Calculated properties

crystal & space group & system & experiment & functional & remark & conduction band minimum below the vacuum level [eV] \\
\hline
Sn2GeSi & R3m & (11-20) surface, 6.4 Å film, hydrogen-capped & - & GGA-PBE & - & 3.5 \\
ordered AlTe₀.₅S₀.₅ & - & two-dimensional crystal & - & LAK & doubtful & 3.4 \\
monoclinic ZrPtS₂Se₂ & Pm, #6 & two-dimensional crystal, 2 ML & - & PBE+D3(BJ) & doubtful & 4.8 \\
vacancy-ordered double perovskite dicesium tin hexaiodide & - & (1 1 1) surface, 13.3 Å thin film & - & r2SCAN+D3(BJ)-ATM & - & 5.3 \\
rhombohedral diantimony tritelluride & R3̄m, #166 & two-dimensional crystal, 3 ML & - & PBE+D3(BJ) & - & 4.3 \\
α-gallium monotelluride & - & two-dimensional crystal, 2 ML & - & PBE+rVV10L & - & 3.7 \\
rhombohedral WSTe & R3m, #160 & two-dimensional crystal, 2 ML & - & LDA & doubtful & 3.3 \\
moganite (silicon(IV) oxide) & - & (0 0 1) surface, 10.3 Å thin film & SiO2 (amorphous): electron affinity = 0.9 eV (300 K, approximate) & HSE06@PBE & - & 4.1 \\
rhombohedral bismuth antimonide & R3m, #160 & (112̄0) surface, 11.0 Å thin film & - & LDA & - & 4.5 \\
Hf₄Zr₂Se₇S₅ & - & two-dimensional crystal & - & GGA-PBEsol & - & 5.2 \\
germanium(II) sulfide & - & two-dimensional crystal & - & PW91 & - & 3.4 \\
trigonal In₂GaN₂As & P3m1, #156 & (112̄0) surface, 3.6 Å thin film & - & GGA-PBEsol & - & 3.8 \\
tiemannite (mercury(II) selenide) & - & (1 1 0) surface, 10.9 Å thin film & - & GGA-PBEsol & - & 4.9 \\
rhombohedral ordered In₀.₂Al₀.₈P & R3m, #160 & (112̄0) surface, 7.8 Å thin film & - & PBE+D3 & - & 4.3 \\
rhombohedral Sn₂Si₃C₂Ge₃ & R3m, #160 & (112̄0) surface, 7.5 Å thin film & - & r²SCAN & - & 4.5 \\
BaSrZn2O2S2 & Amm2 & (010) surface, 5.8 Å film & - & GGA-PBEsol & - & 2.8 \\
hexagonal ordered Ge₀.₇₅Si₀.₂₅ & P6₃mc, #186 & (101̄0) surface, 3.5 Å slab, dangling bonds saturated with H & - & PW91 & - & 3.3 \\
tetragonal SrCaPBr & P4/mmm, #123 & (1 1 0) surface, 12.3 Å thin film & - & HSE & - & 2.5 \\
trigonal Ga₂AlP₃ & P3m1, #156 & (112̄0) surface, 7.8 Å thin film & - & GGA-PBEsol & - & 4.3 \\
ThCr2Si2-type BaRu₂As₂ & I4/mmm, #139 & (1 0 1) surface, 3.9 Å thin film & - & r²SCAN & - & 4.2 \\
rhombohedral magnesium thioaluminate & R3̄m, #166 & two-dimensional crystal, number of layers: 1 & - & r2SCAN+D4 & - & 3.0 \\
Bi₂SSeTe & - & two-dimensional crystal & - & LDA & doubtful & 5.2 \\
ordered GaSe₀.₅S₀.₅ & - & two-dimensional crystal & - & r²SCAN & doubtful & 3.5 \\
cubic CsKSnCl₆ & F4̄3m, #216 & (1 1 0) surface, 14.9 Å thin film & - & LDA & - & 4.9 \\
Cd2ZnS2Se & Imm2 & (010) surface, 12.2 Å film & - & GGA-PBE & - & 4.2 \\
orthorhombic InGaSTe & Pmn2₁, #31 & (1 0 0) surface, 8.2 Å thin film & - & GGA-PBE & - & 4.9 \\
tetragonal Nb₂HfO₆ & P4₂/mnm, #136 & (0 0 1) surface, 9.0 Å thin film & - & GGA-PBEsol & doubtful: the cells may differ in a second way, such as a distortion that only some of them made, so their differences needn't come from the stated change & 3.6 \\
Ag3PS4 & Pmn21 & (100) surface, 7.5 Å film & - & GGA-PBE & - & 3.6 \\
monoclinic LiAsSe₂ & C2/m, #12 & (1 1 0) surface, 21.6 Å thin film & - & r²SCAN & doubtful: the cells may differ in a second way, such as a distortion that only some of them made, so their differences needn't come from the stated change & 4.4 \\
argutite (germanium(IV) oxide) & - & (1 0 0) surface, 6.7 Å thin film & - & GGA-PBE & - & 6.3 \\
tetragonal GaBP₂ & P4̄m2, #115 & (1 0 0) surface, 15.8 Å thin film & - & r2SCAN+rVV10 & - & 4.6 \\
B1 magnesium monosulfide & - & (0 0 1) surface, 10.4 Å thin film & - & RPBE+D3 & - & 2.4 \\